{"formula": "CuAlTe2", "sg": "I-42d", "xc": "GGA-PBEsol", "lattice parameter a [Å]": 6.001, "lattice constant c [Å]": 11.95, "mass density [g/cm^3]": 5.334, "average distance from each atom to its closest neighbor [Å]": 2.574, "shortest interatomic contact [Å]": 2.553, "experimental value": "a = 5.976, c = 11.8 Å (chalcopyrite, 298 K), density = 5.5 g/cm³ (chalcopyrite)"}
{"formula": "Cu2IrOsO6", "sg": "R-3", "xc": "SevenNet-0 (machine-learned potential)", "bulk modulus [GPa]": 212}